DFT results

| Crystal | Symmetry | Functional | Magnetic moment per atom [μ_B/atom] |
|---|---|---|---|
| AgRuF7 | #14 | r²SCAN+rVV10 | 0.00 |